Calculated properties

DFT (LDA) run on Ga2AlSb3 (space group #44) finished: computed bandgap energy = 0.00 eV
DFT-HSE06 run on tetragonal perovskite PbTiO3 finished: computed Eg (direct) = 3.552 eV